Computed values

## Fe-Co-Ir compound FeCo$_{4}$Ir (P4/mmm)
r²SCAN results
average QTAIM atomic volume of Fe: 10.9 Å^3
average QTAIM atomic volume of Co: 10.9 Å^3
average QTAIM atomic volume of Ir: 16.6 Å^3

## NbMnRu2 (Fm-3m)
r²SCAN results
average QTAIM atomic volume of Nb: 12.7 Å^3
average QTAIM atomic volume of Mn: 10.8 Å^3
average QTAIM atomic volume of Ru: 17.9 Å^3